Crystal; Symmetry; Case; Method; Unit-cell parameter a [angstrom]; b-axis lattice constant [angstrom]; Cell parameter along the c axis [angstrom]; avg. dopant–NN distance (4 neighbors) [angstrom]; Relative change in volume per atom [%]
Ga3Al3PSb5; #25; Te_Sb defect (site 4 of 5), 1 in 10; r²SCAN; 4.296; 4.334; 17.96; 2.748; 0.954